DFT results

K₂Na₂CeO₄ [No. 12], at 300 K / r2SCAN / percentage ratio of third-order to harmonic forces under classical thermal sampling: 19 / percentage share of four-phonon interactions in the scattering of heat-conducting phonons: 7 / percent of lattice heat conduction due to interband phonon tunneling: 7
AgMgGaSe₃ [No. 8], at 300 K / r2SCAN+rVV10 / percentage ratio of third-order to harmonic forces under classical thermal sampling: 22 / percentage share of four-phonon interactions in the scattering of heat-conducting phonons: 31 / percent of lattice heat conduction due to interband phonon tunneling: 6
paraelectric Sn₂P₂S₆, at 300 K / r2SCAN / percentage ratio of third-order to harmonic forces under classical thermal sampling: 17 / percentage share of four-phonon interactions in the scattering of heat-conducting phonons: 24 / percent of lattice heat conduction due to interband phonon tunneling: 38
SrLa₂Te₄ [No. 122], at 300 K / r2SCAN+rVV10 / percentage ratio of third-order to harmonic forces under classical thermal sampling: 17 / percentage share of four-phonon interactions in the scattering of heat-conducting phonons: 8 / percent of lattice heat conduction due to interband phonon tunneling: 14
polar orthorhombic ZrO₂, at 600 K / r2SCAN / percentage ratio of third-order to harmonic forces under classical thermal sampling: 17 / percentage share of four-phonon interactions in the scattering of heat-conducting phonons: 6 / percent of lattice heat conduction due to interband phonon tunneling: 18
SrSnSe₃ [No. 62], at 600 K / r2SCAN+rVV10 / percentage ratio of third-order to harmonic forces under classical thermal sampling: 28 / percentage share of four-phonon interactions in the scattering of heat-conducting phonons: 12 / percent of lattice heat conduction due to interband phonon tunneling: 27
La₄N₂S₃ [No. 15], at 600 K / r2SCAN / percentage ratio of third-order to harmonic forces under classical thermal sampling: 21 / percentage share of four-phonon interactions in the scattering of heat-conducting phonons: 20 / percent of lattice heat conduction due to interband phonon tunneling: 32
Ba₅PtSe₄ [No. 139], at 300 K / r2SCAN+rVV10 / percentage ratio of third-order to harmonic forces under classical thermal sampling: 20 / percentage share of four-phonon interactions in the scattering of heat-conducting phonons: 17 / percent of lattice heat conduction due to interband phonon tunneling: 3